- H-covered Si(001)-2×1 with rebonded SB steps, reaction H* + H* → H2(g) (recombinative desorption) at the two atoms of the upper terrace's last dimer (Si-H and Ge-H), 4.73 nm² cell: HSE06-D3(BJ)//r²SCAN+rVV10 with a CCSD(T) cluster correction (remark: not checked against measurements) reaction energy (to the separated products) 1.79 eV, reaction energy (to the adsorbed products, before desorption) 1.74 eV, desorption energy of the gaseous product 0.05 eV
- bare Ir(111) slab, Ni atom (in C3NiO3; bonded to 3 C, and to 3 Ir of the surface) of the adsorbed product of the step Ni(CO)4 → Ni(CO)3* + CO*, areal coverage of 0.98 per square nanometer: r²SCAN on r²SCAN+rVV10 geometries (remark: the product may have lower forms) Bader charge of Ni (ground state) 0.43 e, Bader charge of Ni (with the core hole, counting its charge) 0.52 e, adsorbate's gain of Bader electrons with the core hole (which overstates the charge transfer) 0.85
- atomic Al on a single ZrS2 sheet (1T polytype, isolated adatom): transition-state theory on r²SCAN+rVV10 (remark: this method missed its lab check on barriers; may depend on the cell and k-mesh) rate per path of hopping in the easiest direction (25 °C) 7.6e+08 s⁻¹, rate per path of hopping in the easiest direction (100 °C) 4.2e+09 s⁻¹, rate per path of hopping in the easiest direction (250 °C) 3e+10 s⁻¹, rate per path of hopping in the easiest direction (400 °C) 8.9e+10 s⁻¹
- the gas-phase ion-pair formation e⁻ + BMe2(OPh) → BMe2⁺ + OPh⁻ + e⁻: PBE0-D3(BJ)//ωB97X-D3(BJ) (remark: not checked against measurements) thermochemical threshold energy at 0 K 8.77 eV
- amorphous In-Zn mixed oxide with a molar In-to-Zn ratio of 1:5, O atom (bonded to 1 In and 3 Zn; 2.89 Å from the defect) at an O vacancy (charge +2; the missing O was bonded to 2 In and 2 Zn; nearest metals Zn at 2.0 Å, In at 2.4 Å, Zn at 2.6 Å, In at 2.9 Å and Zn at 3.3 Å): LAK on r²SCAN geometries (remark: such values missed their lab check; a learned potential made the glass) quadrupole coupling C_Q of ¹⁷O -2.94 MHz
- a Ge dangling bond (backed by two Si and one Ge) near the interface of SiO2 on relaxed Si0.25Ge0.75(001), 0.9 Å into the Si0.25Ge0.75 from interface 1, total charge 0, reaction: Ge• + H2O → Ge-OH + H: r²SCAN + transition-state theory with a kT/h prefactor (remark: one path at one site in one model; the released atom ends up bonded, not free; the products have a lower arrangement; not checked against measurements) log10 of the zero-point-corrected reverse rate per second (at 125 °C) 8.0, log10 of the zero-point-corrected reverse rate per second (at 400 °C) 10.2
- 1T-HfS2 in P-3m1, trigonal, Ni-on-Hf substitution (Ni_Hf), under the most favourable growth conditions for the dopant, Δμ_Ni = -0.71 eV and Δμ_Hf = -4.71 eV relative to the elemental phases: r²SCAN+rVV10 with HSE06 band edges (remark: not checked against measurements) formation energy with Fermi level at valence band top (charge +2) 2.00 eV, formation energy with Fermi level at valence band top (charge +1) 2.15 eV, formation energy with Fermi level at valence band top (charge 0) 1.68 eV, formation energy with Fermi level at valence band top (charge -1) 2.47 eV, formation energy with Fermi level at valence band top (charge -2) 3.40 eV, formation energy with Fermi level in mid gap 1.54 eV
- bare (110)-oriented surface of rutile-structured TiO2, surface O atom (bonded to 2 Ti, and to Hf of the adsorbate; level with the adsorbate-free surface's top heavy atom; one of 2 alike) beside reacted Hf(NMe2)4 (split into C6H18HfN3 (on O and Ti) and C2H6N (on Ti)), areal coverage of 0.87 per square nanometer: r²SCAN ΔSCF on r²SCAN+rVV10 geometries (remark: its lab check passed, but had no case like this; other products may be lower) core-level O 1s binding energy (from the vacuum level of the adsorbate-free surface, calibrated to one measured line) 535.88 eV, core-level O 1s binding-energy shift (relative to the substrate's own line) -0.18 eV, initial-state part of the O 1s shift (relative to the substrate's own line) -0.32 eV, final-state (screening) part of the O 1s shift (relative to the substrate's own line) 0.14 eV
- GaN(0001) with 75% of the surface Ga atoms terminated by NH2 and 25% by NH3, etch step *Ga + *NH2 + HF(g) + NH3(g) → *Ga-F + NH3(g) + NH3(g) (HF turning NH2 into NH3, with NH3 as the proton's relay), lateral cell area of 1.05 nm²: rev-vdW-DF2//r²SCAN+rVV10 (remark: not checked against measurements; the polar slab has an unscreened field) co-adsorption energy of both molecules before reaction (negative if bound) -1.04 eV, reaction energy (from the separated reactants to the separated products) -1.25 eV, reaction energy (from the separated reactants to the separated products, at the best site found) -1.25 eV, reaction energy (from the separated reactants to the adsorbed products, before desorption) -0.28 eV
- the aqueous cleavage of the Si-F bond of Si(OH)3-F by water, 2 further explicit waters, in pure water, associative path: PBE0-D3(BJ)/SMD//B3LYP-D4 (remark: this method missed its lab check) Gibbs energy barrier at 25 °C (largest rise from the reactants or any minimum reached first) 74.9 kJ/mol, log10 of the Eyring rate per bond in s⁻¹ (25 °C, in pure water) -0.3
- TiSi in Pnma, orthorhombic, interstitial Mo diffusion, cell edges ordered b < c < a: DFT-r2SCAN (remark: not checked against measurements) migration barrier (along [010]) 0.78 eV, migration barrier (in all three dimensions) 1.14 eV, solution energy at the highest saddle (against bulk Mo) 6.25 eV, energy of the true interstitial above the lowest form, where it takes a host atom's site 0.15 eV, migration barrier as a true interstitial, never resting on a host atom's site 0.62 eV
- TaN in P-6m2, hexagonal, Sb impurity, element-rich limits at μi = μi(pure element) or where a vacancy formation energy reaches zero, other compounds neglected: optB86b-vdW on r²SCAN geometries (remark: the same calculation in r2SCAN missed its lab check) equilibrium activation energy of diffusion by Ta vacancies, from its most stable site (Ta-rich) 6.89 eV, equilibrium activation energy of diffusion by Ta vacancies, from its most stable site (N-rich) 4.22 eV
- Si2H6* → 2 SiH3* on F-precovered Mo(321) (10.8 F/nm²), simulation cell of 1.11 nm² in the surface plane: RPBE//rev-vdW-DF2 (remark: not checked against measurements; an adsorbate has partly split; an adsorbed state may be short-lived; it may split as it lands; the layer rearranges into a higher form than its reference, and a lower one may exist) reaction energy (each species adsorbed separately) -0.38 eV
- adsorbate-free Cu(100) surface, ordered monolayer of the phosphonic acid C11H23O3P (R-PO(OH)2 → RPO3H* + ½ H2, R = undec-10-enyl), 2-molecule cell, 5.26 molecules/nm²: BEEF-vdW on rev-vdW-DF2 geometries (remark: not checked against measurements) work function of the uncoated surface 4.73 eV
- gaseous GeCl2(py), name: dichloro(pyridine)germanium: G0W0@ωB97X-D3(BJ)//ωB97X-D3(BJ) (remark: not checked against measurements) binding energy of occupied level 17 (counted from the highest, with levels of like energy grouped) 21.7 eV, binding energy of occupied level 18 (counted from the highest, with levels of like energy grouped) 23.3 eV, binding energy of occupied level 19 (counted from the highest, with levels of like energy grouped) 24.0 eV, binding energy of occupied level 20 (counted from the highest, with levels of like energy grouped) 25.4 eV, binding energy of occupied level 21 (counted from the highest, with levels of like energy grouped) 26.4 eV, binding energy of occupied level 22 (counted from the highest, with levels of like energy grouped) 30.5 eV
- surface-hydroxylated α-Al2O3(0001) with bridge-bonded OH at an areal density of 15.3 nm⁻², gain peak (mostly the wag of CH2 bonded to C and Si) in the infrared difference spectrum (after less before, reacting groups only, field normal to the surface, 20 cm-1 line width) of the step O-H* + Si(nPr)Cl3 → O-Si(nPr)Cl2* + HCl, lateral cell size 1.4 nm²: r²SCAN+rVV10 (remark: not checked against measurements; the product may have lower forms) infrared intensity gained (per cell, as that of one line of the same height) 5.3 km/mol